BaPd2Au3 (P6/mmm), (30-31)-oriented surface / r2SCAN / work function φ 3.94 eV
LaIn5 (Immm), (103) surface / r2SCAN / work function φ 3.83 eV
GdNi2Al3 (P6/mmm), (10-10)-oriented surface / r2SCAN / work function φ 4.26 eV
KHg (P-1), (001) surface / r2SCAN / work function φ 1.97 eV